Task: estimate the r²SCAN+rVV10 result for an inhibitor layer of pentanenitrile (bound by BuCN → C5H8N* + ½ H2) on clean (0001) facet of Ru (surface cell area 1.57 nm², 0.6 molecules nm⁻²).
Answer: mean d(C-Ru) of the bonds to the surface 2.20 Å, mean d(N-Ru) of the bonds to the surface 2.08 Å, mean fragment charge (Bader) for the largest adsorbed piece of a molecule -1.05 e and change in cell dipole moment relative to the uninhibited surface, positive with the positive end outward 0.53 e Å